DFT results

RhKRb2F6 [I4/m] | r2SCAN meta-GGA | calculated bandgap energy: 2.78 eV
C6H15NO8 [P21] | r²SCAN+rVV10 | elastic shear modulus: 10.2 GPa | tensile modulus: 26.8 GPa | Poisson's ratio (μ): 0.31 | mass per unit volume: 1.60 g/cc | hydrostatic bulk modulus: 21.6 GPa | universal elastic anisotropy index: 2.0
InPtRhY [F-43m] | r2SCAN meta-GGA | E_f: -0.86 eV atom⁻¹
YScIn2O6 [R3] | r2SCAN meta-GGA | distance between the nearest scandium and oxygen atoms: 2.10 Å | distance between the nearest indium and oxygen atoms: 2.12 Å | distance between the nearest yttrium and oxygen atoms: 2.20 Å